r2SCAN run on orthorhombic copper germanium telluride in Imm2, no. 44, -1% biaxial strain in the (010) plane finished: longest distance from Cu to its first shell of neighbours = 2.558 Å, strain normal to the (010) plane = 0.725 %
r2SCAN run on wurtzite-stannite MgCu2SiS4, +1% biaxial strain in the (001) plane finished: longest distance from Cu to its first shell of neighbours = 2.334 Å, strain normal to the (001) plane = -0.683 %
r2SCAN run on orthorhombic Cu5Ga in Cmmm, no. 65 finished: longest distance from Cu to its first shell of neighbours = 2.588 Å
r2SCAN run on orthorhombic BaCuAs2 in Cmcm, no. 63, -0.5% biaxial strain in the (001) plane finished: longest distance from Cu to its first shell of neighbours = 2.577 Å, strain normal to the (001) plane = 0.393 %
HSE06 run on chalcostibite copper antimony disulfide, -2.4% biaxial strain in the (001) plane finished: longest distance from Cu to its first shell of neighbours = 2.325 Å, strain normal to the (001) plane = 1.991 %
r2SCAN run on orthorhombic distrontium cuprate in Immm, no. 71, +2% biaxial strain in the (010) plane finished: longest distance from Cu to its first shell of neighbours = 1.974 Å, strain normal to the (010) plane = -1.247 %
HSE06 run on orthorhombic KLiCu2Br4 in I222, no. 23 finished: longest distance from Cu to its first shell of neighbours = 2.675 Å
r2SCAN run on orthorhombic Ta3Ru4Cu in Pmmm, no. 47, +4.5% uniaxial strain along [001] finished: longest distance from Cu to its first shell of neighbours = 3.166 Å, mean transverse strain = -1.275 %
r2SCAN run on orthorhombic Ag8CuNi in Cmmm, no. 65, +1.5% biaxial strain in the (001) plane finished: longest distance from Cu to its first shell of neighbours = 2.849 Å, strain normal to the (001) plane = -2.091 %
r2SCAN run on monoclinic Cu2HgSiSeTe3 in Cm, no. 8, -3.6% uniaxial strain along [100] finished: longest distance from Cu to its first shell of neighbours = 2.576 Å, mean transverse strain = 1.134 %